HfZrO4 (hafnium zirconium oxide) (Pc), Mg on the Hf site complexed with W on the Hf site, polar orthorhombic phase, Hf and Zr in alternate (001) planes, charge +1, spin 1/2, about C1 symmetry, nucleus: Hf with 7 O at 2.02 to 2.28 Å, 2.28 Å from the atom with the most spin by hybrid DFT (HSE06) (remark: the isotropic part lacks core polarization) -> ¹⁷⁷Hf A-tensor eigenvalue of smallest magnitude -13.4 MHz, ¹⁷⁷Hf HFC principal value A_ii (second largest in magnitude) -14.3 MHz, largest-magnitude principal value of the ¹⁷⁷Hf hyperfine tensor -16.4 MHz
(0001) face of beta-Si3N4 carrying 6.0 NH2 sites and 6.0 NH sites per nm², band of the bend of NH bonded to two Si (the higher in wavenumber of 2 such; one mode per cell) at the reacting site before the step N-MoF5* + NH3 → N-MoF4(NH2)* + HF (earlier: MoF6 binds at N-H and loses F as HF; one surface proton had also moved), 1.5 nm² surface cell by r2SCAN+rVV10 (remark: not checked against measurements) -> infrared intensity per cell for polarization perpendicular to the surface 4.7 km/mol
α-cristobalite SiO2(101) with 4.9 single silanols per nm², O atom (in H5O3Si2; bonded to H and O; accepting an H bond from O, donating an H bond to O) of the adsorbed product of the step O-SiH2(SiH3)* + O3 → O-SiH(SiH3)(OOOH)* (earlier: Si3H8 binds at O-H and loses SiH3 as SiH4), coverage 0.61 per nm² by r2SCAN ΔSCF on r2SCAN+rVV10 geometries (remark: its lab check passed, but had no case like this; the product may have lower forms) -> O 1s BE shift from the substrate line (initial-state part only) 1.60 eV
bilayer of WSiGeN4 (N-Ge-N-W-N-Si-N from the bottom) on MoSi2N4 in AbBcBbA CbBaBbC stacking, stacking written from the bottom layer up, anion sites capitalized, lattice mismatch fully accommodated by strain by DFT (LDA) (remark: not checked against measurements) -> valence band edge E_v relative to the vacuum above the top surface -4.930 eV, conduction band minimum relative to the top vacuum level -3.406 eV
amorphous InZnO_x (In/Zn = 1/2), Zn atom (neighbours O at 1.94, 1.99, 2.01 and 2.41 Å; H at 1.63 Å; nearest metal In at 2.95 Å; 1.63 Å from the defect) at an O vacancy with one H 2.6 Å away (charge -1; as H on metal; the missing O was bonded to 2 In and 1 Zn; the metals nearest to the vacant site are Zn at 1.7 Å, In at 1.7 Å, In at 1.9 Å, In at 3.2 Å and Zn at 3.7 Å) by DFT (r2SCAN) (remark: such values missed their lab check; a learned potential made the glass; metals trap two of the electrons, and in HSE06 such forms are almost never as stable as charge +1) -> ⁶⁷Zn NQCC (C_Q) -8.7 MHz, quadrupolar asymmetry 0.75
4H-SiC (P63mc), Mg on Si's site next to interstitial C, 4H polytype, charge +1, Cs symmetry, local vibrational mode: the 6th highest of 8, mostly of atoms other than the defect's C and Mg, in a phonon gap by DFT (r2SCAN) (remark: its lab check passed, but had no case like this) -> change in harmonic wavenumber when one carbon-12 atom 1.52 Å from the defect's carbon is replaced by carbon-13 -17.8 cm⁻¹
adsorbed Ir monomer on compressively strained Au(111) (3%, biaxial) by r2SCAN+rVV10 (remark: not checked against measurements; functionals disagree on its spin) -> minimum activation energy for surface diffusion by hopping 0.159 eV, E_a for exchange with a surface atom 0.614 eV
bixbyite In2O3 (Ia-3), Ag on In's site, on the In site with 6 O neighbours at a mean 2.18 Å, net spin 1 μB at charge +1 and 0 μB at charge 0, in a metastable form at charge 0 by DD-r2SCAN -> (0/+) CTL above the VBM 1.47 eV, (0/+) CTL below the CBM 2.05 eV
O vacancy near the interface between amorphous SiO2 and monolayer MoS2, SiO2 on top, 2.5 Å into the amorphous SiO2 from interface 1, total charge 0, reaction: Si-Si + NH3 → Si-NH2 + H-Si by HISS + transition-state theory with a kT/h prefactor (remark: one path at one site in one model; not checked against measurements) -> decadic logarithm of the forward rate constant in 1/s, corrected for zero-point energy, at 125 °C -5.3, decadic logarithm of the forward rate constant in 1/s, corrected for zero-point energy, at 400 °C 2.4, zero-point-corrected log10 of the reverse reaction rate in s⁻¹ at 125 °C -25.7, zero-point-corrected log10 of the reverse reaction rate in s⁻¹ at 400 °C -9.7
intact Al–O bond close to the Al2O3/Si(001) interface, 1.8 Å into the amorphous Al2O3 from interface 1, the upper (001) face of Si against Al2O3, total charge 0, reaction: Al-O + H2 → Al-H + H-O by hybrid DFT (HSE06) (remark: one path at one site in one model; not checked against measurements) -> initial-state energy on the reaction path, measured from the bare neutral site and isolated H2 0.21 eV, transition-state energy relative to the isolated neutral site and gas-phase H2 1.58 eV, energy of the final state with respect to the neutral site plus free H2 1.02 eV
elementary step Al(C2H5)2F* → Al(C2H5)F* + C2H5* on RuAl(110) with mixed Al/Ru termination by harmonic transition-state theory on r2SCAN+rVV10//rev-vdW-DF2 (remark: the same calculation in rev-vdW-DF2 missed its lab check on barriers; the slab's lower magnetic state isn't used) -> log10(k_1/s⁻¹), forward step, T = 200 °C 11.6, log10(k_1/s⁻¹), forward step, T = 300 °C 11.8, log10(k_1/s⁻¹), forward step, T = 400 °C 12.0, log10 of the site-normalized backward rate constant in s⁻¹ at unit coverages, 300 °C 7.1, log10 of the reactive sticking coefficient at 300 °C 0.0
gaseous VCl3(NiPr2), name: trichloro(diisopropylamido)vanadium by ωB97M-V//ωB97X-D3(BJ) (remark: spin-contaminated; the ion is at best metastable) -> change in cation energy upon geometry optimization from the neutral structure -0.27 eV
monoclinic ZrO2 (P21/c), As on O's site, on the O site with 3 Zr neighbours at a mean 2.09 Å, net spin 1 μB at charge 0 and 0 μB at charge -1 by DD-r2SCAN (remark: it has rearranged away from the named sites; one charge is never the lowest (negative U); the host also self-traps holes; such values missed their lab check) -> E_em^vert (h⁺ capture, initial q = -1) 2.87 eV, vertical optical ionization energy, hole to the valence band, initial charge state 0 4.69 eV
a-In–Ga–Zn–O with cation ratio In:Ga:Zn = 3:1:1, In atom (bonded to 5 O; 3.36 Å from the defect) at an O vacancy (charge +2; the missing O was bonded to 2 In and 1 Ga; nearest metals Ga at 1.8 Å, In at 2.0 Å, In at 2.5 Å, In at 3.4 Å and Zn at 3.5 Å) by LAK on r2SCAN geometries (remark: such values missed their lab check, which had only other elements; a learned potential made the glass; includes a lasting rearrangement of the glass) -> ¹¹⁵In C_Q -134 MHz
Ga substituting for Si near the a-SiO2/a-InGaZnO4 interface, at a depth of 1.9 Å in amorphous SiO2 from interface 1, 4-fold coordinated by O by hybrid DFT (HSE06) (remark: one site in one model; this method missed its lab check) -> vertical charge transition level above the VBM of amorphous InGaZnO4 (charge 0 → -1) 3.01 eV, relaxation energy after the vertical transition from charge 0 to -1 1.44 eV, vertical charge transition level above the VBM of amorphous InGaZnO4 (charge -1 → 0) 0.36 eV, relaxation energy after the vertical transition from charge -1 to 0 1.21 eV, mass-weighted displacement ΔQ between charge states 0 and -1 3.9 amu^½ Å
NO_S in free-standing monolayer 1T-SnS2 by hybrid DFT (HSE06) (remark: the same atoms are lower as another defect; such values missed their lab check) -> (0/+) CTL above the VBM 0.73 eV, (0/+) CTL below the CBM 1.79 eV, vacuum-referenced (+1/0) charge transition level -6.71 eV
GaN (P63mc), S on N's site at the perfect basal screw dislocation, Burgers vector 1/3⟨11-20⟩, line along ⟨11-20⟩, core structure: shuffle set, in the middle of a six-membered ring, one defect per 12.7 Å of line by dielectric-dependent r2SCAN hybrid on r2SCAN geometries (remark: the same calculation in r2SCAN missed its lab check in Si) -> E_b to the dislocation (q = +1, E_b > 0 attractive) 0.98 eV
m-HfO2, Be on the Hf site, charge -1, spin 1/2, about C1 symmetry, nucleus: Hf with 7 O at 2.03 to 2.24 Å, 2.24 Å from the atom with the most spin by hybrid DFT (HSE06) (remark: this charge is never the stable one; the isotropic part lacks core polarization) -> ¹⁷⁷Hf A-tensor eigenvalue of smallest magnitude -9.84 MHz, ¹⁷⁷Hf HFC principal value A_ii (second largest in magnitude) -9.94 MHz, largest-magnitude principal value of the ¹⁷⁷Hf hyperfine tensor -12.0 MHz
clean Ti(0001), ordered monolayer of the phosphonic acid C10H6F17O3P (R-PO(OH)2 → RPO3H* + ½ H2, R = 1H,1H,2H,2H-perfluorodecyl), 2.69 × 10¹⁴ molecules/cm², 1 per cell by rev-vdW-DF2 (remark: this kind of calculation missed its lab check; r2SCAN+rVV10's magnetism here may be an artefact; a packing that reacted further is lower, so the layer may not last; without spin, though the layer may be magnetic) -> monolayer thickness (top atom of the uncoated surface to top atom of the molecules, excluding H) 12.2 Å
a bilayer of GaSe-type Ga2SSe (Se-Ga-Ga-S from the bottom) on ZrS2 in AbC AbbA stacking, sites lettered from the bottom, anions in capitals, strained to a common lattice by optB86b-vdW (remark: not checked against measurements; sensitive to the choice of valence shells) -> perpendicular distance between facing atomic planes of neighbouring layers 3.039 Å
zinc blende ZnS(110), unpassivated, etch step NF3(g) → F (on 1 Zn) + NF2 (on 1 S) (NF3 breaking its N-F bond), 1.22 nm² supercell by RPBE//r2SCAN+rVV10 (remark: not checked against measurements) -> E_ads before reaction (negative = bound) 0.22 eV, energy change from the separated reactants to the product 0.30 eV
wurtzite ZnO, Mg on the Zn site complexed with an interstitial Li atom, charge +1, Cs symmetry, local vibrational mode: the highest of 5 by DFT (r2SCAN) (remark: its lab check passed, but had no case like this; may lie within the host's longitudinal optical band) -> harmonic wavenumber ν̃ 595 cm⁻¹, harmonic mode frequency ω (defect Li as ⁶Li instead of ⁷Li) 616 cm⁻¹
MgAl2O4 (Fd-3m), (111) surface, spinel structure, 18.7 Å slab, relaxed in the 1×1 cell, a corrugated cut whose sides interlock by 0.65 Å, with Mg outermost on one side and O on the other, on the side cut with Mg outermost, for the outermost Mg atom by DFT (r2SCAN) (remark: may depend on the slab's thickness) -> outward displacement from the ideal bulk position 0.24 Å, lateral atomic relaxation from the bulk-truncated position 1.33 Å, Bader charge 1.46 e, shortest Mg-O interatomic distance 1.877 Å, atomic moment μ_at 0.02 μB
Ruddlesden-Popper phase Ca4Hf3O10, P21/c phase, (001) film, biaxial strain of 0% by HSE06 on r2SCAN+rVV10 geometries (remark: not checked against measurements; the Ruddlesden-Popper cell can't hold tilts that may lower it) -> calculated VBM–CBM gap 6.2 eV